HSE06 on r2SCAN geometries run on non-crystalline In-Ga oxide of metal composition In:Ga = 2:1, In atom (bonded to 4 O and 1 H; to 5 O without the defect; 1.97 Å from the defect) at an O vacancy holding one H (charge -1; as H on metal; the missing O was bonded to 2 In and 1 Ga; nearest metals Ga at 1.9 Å, In at 2.2 Å, In at 2.3 Å, In at 3.0 Å and In at 3.6 Å) (remark: such values missed their lab check, which had only other elements; a learned potential made the glass; it may ionize in a larger cell; metals trap two of the electrons, and in HSE06 such forms are almost never as stable as charge +1; includes a lasting rearrangement of the glass) finished: C_Q (e²qQ/h) of ¹¹⁵In = -188 MHz
r²SCAN run on non-crystalline In-Ga oxide of metal composition In:Ga = 3:1, In atom (bonded to 5 O and 1 H; to 6 O without the defect; 2.36 Å from the defect) at an O vacancy with one H 3.6 Å away (charge -1; as H on metal; the missing O was bonded to 3 In and 1 Ga; the metals nearest to the vacant site are Ga at 1.3 Å, In at 1.7 Å, In at 2.6 Å, In at 2.6 Å and In at 3.7 Å) (remark: such values missed their lab check, which had only other elements; a learned potential made the glass; metals trap two of the electrons, and in HSE06 such forms are almost never as stable as charge +1) finished: C_Q (e²qQ/h) of ¹¹⁵In = 168 MHz, quadrupolar asymmetry = 0.48
r²SCAN run on non-crystalline In-Zn oxide of metal composition In:Zn = 5:1, In atom (bonded to 6 O at 2.07 to 2.63 Å), pristine, quenched model 4 (remark: such values missed their lab check, which had only other elements; a learned potential made the glass) finished: C_Q (e²qQ/h) of ¹¹⁵In = -320 MHz, quadrupolar asymmetry = 0.30
r²SCAN run on non-crystalline In-Zn oxide of metal composition In:Zn = 2:1, In atom (bonded to 6 O at 2.05 to 2.48 Å), pristine, quenched model 3 (remark: such values missed their lab check, which had only other elements; a learned potential made the glass) finished: C_Q (e²qQ/h) of ¹¹⁵In = -279 MHz, quadrupolar asymmetry = 0.17
HSE06 on r2SCAN geometries run on amorphous In-Ga-Zn oxide (In:Ga:Zn = 3:1:1), In atom (bonded to 4 O; to 5 O without the defect; 2.33 Å from the defect) at an O vacancy (charge 0; the missing O was bonded to 4 In; nearest metals In at 1.9 Å, In at 2.3 Å, In at 2.6 Å, In at 2.6 Å and In at 2.8 Å) (remark: such values missed their lab check, which had only other elements; a learned potential made the glass; it may ionize in a larger cell) finished: C_Q (e²qQ/h) of ¹¹⁵In = -368 MHz
HSE06 on r2SCAN geometries run on a-In2O3, In atom (bonded to 5 O; to 6 O without the defect; 3.04 Å from the defect) at interstitial H (charge +1; as a hydroxyl; nearest metals In at 2.5 Å, In at 2.6 Å, In at 2.7 Å, In at 2.8 Å and In at 3.0 Å) (remark: such values missed their lab check, which had only other elements; a learned potential made the glass) finished: C_Q (e²qQ/h) of ¹¹⁵In = -131 MHz
HSE06 on r2SCAN geometries run on amorphous In-Ga-Zn oxide (In:Ga:Zn = 3:2:1), In atom (bonded to 5 O; to 6 O without the defect; 2.58 Å from the defect) at an O vacancy (charge +2; the missing O was bonded to 2 In, 1 Ga and 1 Zn; nearest metals In at 2.5 Å, Zn at 2.5 Å, In at 2.6 Å, Ga at 3.1 Å and Ga at 3.1 Å) (remark: such values missed their lab check, which had only other elements; a learned potential made the glass) finished: C_Q (e²qQ/h) of ¹¹⁵In = 208 MHz
HSE06 on r2SCAN geometries run on amorphous 10:1:1 indium-gallium-zinc oxide, In atom (bonded to 5 O; 3.22 Å from the defect) at an O vacancy (charge 0; the missing O was bonded to 2 In and 1 Ga; nearest metals Ga at 1.5 Å, In at 1.6 Å, In at 2.3 Å, In at 3.2 Å and In at 3.5 Å) (remark: such values missed their lab check, which had only other elements; a learned potential made the glass) finished: C_Q (e²qQ/h) of ¹¹⁵In = -299 MHz